{"formula": "Hf2Re3Al", "sg": "P63/mmc", "xc": "r2SCAN", "decomposition energy (negative if stable) [meV atom⁻¹]": -63, "D(EF) [per eV per atom]": 0.37}